We ran r2SCAN+U (on a learned potential's structures, which DFT didn't relax again where its forces were small, with any size correction from that potential's own relaxations) on Mn3O2F4 (P42/mnm) and found that its activation barrier for interstitial hydrogen migration in three dimensions is 1.675 eV.

When Al1 Ca2 F1 O9 Si2 Sn1 (P1, No. 1) (ion: H, by: interstitial, directions: 3) is calculated with r2SCAN (on a learned potential's structures, which DFT didn't relax again where its forces were small, with any size correction from that potential's own relaxations), the activation barrier for interstitial hydrogen migration in three dimensions is 1.153 eV.

When rutile TiO₂ (ion: H, by: interstitial, directions: 3) is calculated with r2SCAN+U (on a learned potential's structures, which DFT didn't relax again where its forces were small, with any size correction from that potential's own relaxations), the activation barrier for interstitial hydrogen migration in three dimensions is 1.003 eV.

When O3 Sc1 V1 (Pnma, No. 62) is calculated with r2SCAN+U (on a learned potential's structures, which DFT didn't relax again where its forces were small, with any size correction from that potential's own relaxations), the activation barrier for interstitial hydrogen migration in three dimensions is 0.825 eV.

We ran r2SCAN+U (on a learned potential's structures, which DFT didn't relax again where its forces were small, with any size correction from that potential's own relaxations) on Gd1 O4 V1 (I4₁/amd, No. 141) and found that its activation barrier for interstitial hydrogen migration in three dimensions is 0.602 eV.

When Ca1 Na1 O6 Ta1 Ti1 (Pc, No. 7) is calculated with r2SCAN (on a learned potential's structures, which DFT didn't relax again where its forces were small, with any size correction from that potential's own relaxations), the activation barrier for interstitial hydrogen migration in three dimensions is 0.552 eV.

We ran r2SCAN (on a learned potential's structures, which DFT didn't relax again where its forces were small, with any size correction from that potential's own relaxations) on Sr2ZnMoO6 (I4/m) (remark: here with no correction for the supercell's size) and found that its activation barrier for interstitial hydrogen migration in three dimensions is 0.633 eV.

We ran r2SCAN (on a learned potential's structures, which DFT didn't relax again where its forces were small, with any size correction from that potential's own relaxations) on Ca2GeO4 (Pnma) (ion: H, by: interstitial, directions: 3) and found that its activation barrier for interstitial hydrogen migration in three dimensions is 0.951 eV.

When Al1 Ga1 O4 Zn1 (Imma, No. 74) is calculated with r2SCAN (on a learned potential's structures, which DFT didn't relax again where its forces were small, with any size correction from that potential's own relaxations), the activation barrier for interstitial hydrogen migration in three dimensions is 0.531 eV.

We ran r2SCAN+U (on a learned potential's structures, which DFT didn't relax again where its forces were small, with any size correction from that potential's own relaxations) on Fe1 O8 P2 Zn2 (P2₁/c, No. 14) (ion: H, by: interstitial, directions: 3) and found that its activation barrier for interstitial hydrogen migration in three dimensions is 0.945 eV.

When calcium ferrite-type SrIn₂O₄ is calculated with r2SCAN (on a learned potential's structures, which DFT didn't relax again where its forces were small, with any size correction from that potential's own relaxations), the activation barrier for interstitial hydrogen migration in three dimensions is 1.056 eV.

When O6 Sr2 U1 Zn1 (P2₁/c, No. 14) is calculated with r2SCAN (on a learned potential's structures, which DFT didn't relax again where its forces were small, with any size correction from that potential's own relaxations) (remark: here with no correction for the supercell's size), the activation barrier for interstitial hydrogen migration in three dimensions is 0.302 eV.

We ran r2SCAN (on a learned potential's structures, which DFT didn't relax again where its forces were small, with any size correction from that potential's own relaxations) on Mg2 O1 Sc6 (Fm3̄m, No. 225) and found that its activation barrier for interstitial hydrogen migration in three dimensions is 0.592 eV.

When Fe5Cr(PO4)6 (P1) (ion: H, by: interstitial, directions: 3) is calculated with r2SCAN+U (on a learned potential's structures, which DFT didn't relax again where its forces were small, with any size correction from that potential's own relaxations), the activation barrier for interstitial hydrogen migration in three dimensions is 0.828 eV.

When Ce3 Ge1 O8 (I4̄2m, No. 121) is calculated with r2SCAN (on a learned potential's structures, which DFT didn't relax again where its forces were small, with any size correction from that potential's own relaxations), the activation barrier for interstitial hydrogen migration in three dimensions is 0.75 eV.

When γ-Ca₂SiO₄ is calculated with r2SCAN (on a learned potential's structures, which DFT didn't relax again where its forces were small, with any size correction from that potential's own relaxations), the activation barrier for interstitial hydrogen migration in three dimensions is 0.881 eV.

We ran r2SCAN (on a learned potential's structures, which DFT didn't relax again where its forces were small, with any size correction from that potential's own relaxations) on Al2 Ga2 O8 Ti1 (C2/m, No. 12) (ion: H, by: interstitial, directions: 3) and found that its activation barrier for interstitial hydrogen migration in three dimensions is 1.916 eV.

When maleevite (BaSi₂B₂O₈) is calculated with r2SCAN (on a learned potential's structures, which DFT didn't relax again where its forces were small, with any size correction from that potential's own relaxations), the activation barrier for interstitial hydrogen migration in three dimensions is 1.083 eV.

When Al3 Ga1 O6 (R3̄, No. 148) is calculated with r2SCAN (on a learned potential's structures, which DFT didn't relax again where its forces were small, with any size correction from that potential's own relaxations), the activation barrier for interstitial hydrogen migration in three dimensions is 1.073 eV.

We ran r2SCAN (on a learned potential's structures, which DFT didn't relax again where its forces were small, with any size correction from that potential's own relaxations) on monticellite (CaMgSiO₄) (Pnma, No. 62) and found that its activation barrier for interstitial hydrogen migration in three dimensions is 0.387 eV.